Computed values

- the aqueous cleavage of the Si-Si bond of Si(SiH3)3-SiH3 (a cluster model of silicon) by water, 3 further explicit waters, in pure water, direct path with no adduct: ωB97M-V/SMD//B3LYP-D4 (remark: this method missed its lab check; the change with temperature is unreliable) effective activation Gibbs energy at 80 °C (maximum rise above the lowest preceding minimum, reactants included) 163.5 kJ mol⁻¹, lg(k/s⁻¹) per bond from Eyring theory in pure H2O at 80 °C -11.3, effective activation Gibbs energy at 160 °C (maximum rise above the lowest preceding minimum, reactants included) 175.4 kJ mol⁻¹, lg(k/s⁻¹) per bond from Eyring theory in pure H2O at 160 °C -8.2
- amorphous In-Ga-Zn oxide (In:Ga:Zn = 1:1:4), Zn atom (with a share of the trapped electrons; neighbours O at 1.98, 2.00 and 2.02 Å; nearest metal Zn at 2.52 Å; 1.86 Å from the defect) at an O vacancy (charge 0; the missing O was bonded to 4 Zn; nearest metals Zn at 1.5 Å, Zn at 1.8 Å, Zn at 1.9 Å, Zn at 3.2 Å and Zn at 3.3 Å): DFT (r2SCAN) (remark: a learned potential made the glass) gain ΔNs in sphere-integrated s-state occupation, referenced to the same atom in the defect-free system 0.05
- hydrogen-passivated silicon (001) 2×1 surface with one buried Sb atom just under the reaction site, reaction H* + H* → H2(g) (recombinative desorption) at neighbouring atoms of two dimers in one row (Si-H and Si-H), slab model with a 2.36 nm² lateral cell: r²SCAN+rVV10 (remark: not checked against measurements; its electronic state is in doubt) reaction energy including product desorption 1.25 eV, pre-desorption reaction energy (to adsorbed products) 1.22 eV, energy required to desorb the gaseous product 0.03 eV
- the gas-phase ion-pair formation e⁻ + ZrMe4 → ZrMe3⁺ + CH3⁻ + e⁻: PBE0-D3(BJ)//ωB97X-D3(BJ) (remark: not checked against measurements) 0 K thermochemical threshold energy 9.46 eV
- amorphous In-Ga-Zn oxide (In:Ga:Zn = 1:1:2), O atom (of a hydroxyl; neighbours Ga at 1.85 Å (which has 4 O), In at 2.16 Å (5 O); H at 0.990 Å; 0.99 Å from the defect) at interstitial H (charge +1; as a hydroxyl; nearest metals Ga at 2.4 Å, Ga at 2.6 Å, In at 2.8 Å, Zn at 3.1 Å and In at 3.3 Å): DFT (r2SCAN) (remark: not checked against measurements; a learned potential made the glass; without the cell's charged background, about 0.2 eV higher per unit of positive charge; with the core hole its sign may differ) initial-state O 1s core-level binding energy shift relative to the O average in the defect-free film 0.88 eV, ΔEB(O 1s, initial state) with respect to the same site in the defect-free cell 1.46 eV
- gaseous TaOCl2, name: dichlorooxotantalum: PBE0-D3(BJ)//ωB97X-D3(BJ) (remark: not checked against measurements) IP_vert 9.17 eV, ionization energy (adiabatic) 8.65 eV, VEA 1.75 eV, adiabatic electron affinity Eea 1.78 eV, vertical detachment energy of the anion 1.89 eV
- amorphous GaZnO_x (Ga/Zn = 1/1), H atom (neighbours Ga at 1.61 Å (which has 3 O), Zn at 1.86 Å (3 O); nearest O at 2.63 and 2.66 Å) at an O vacancy holding one H (charge 0; as H on metal; the missing O was bonded to 2 Ga and 2 Zn; nearest metals Ga at 1.8 Å, Ga at 1.8 Å, Zn at 2.3 Å, Zn at 2.3 Å and Zn at 3.5 Å): DFT (r2SCAN) (remark: a learned potential made the glass; this form is never the stable one in HSE06) s-channel spin population in the atom's projector augmented-wave sphere 0.020 electrons
- unmodified HfO2(-111) in the monoclinic phase, ordered monolayer of the amine C10H6F17N (R-NH2 → RNH2*, R = 1H,1H,2H,2H-perfluorodecyl), molecules packed at 2.29 per nm², 1 to a cell: r²SCAN+rVV10 on rev-vdW-DF2 geometries (remark: this kind of calculation missed its lab check; such changes were mostly too negative) work function change upon coating (vacuum level shift, no band bending) -0.65 eV